Calculated properties

formula  space group  case  theory  result
Sn$_3$Se$_4$Te$_2$  P-3m1, trigonal  +1.6% uniaxial strain along [11-20]  r²SCAN+D3(BJ)  mean transverse strain -0.523 %
ZrTi$_3$Si$_4$  Cm, monoclinic  -  PET-MAD-S 1.6 (machine-learned potential)  volume 15.6 Å³/atom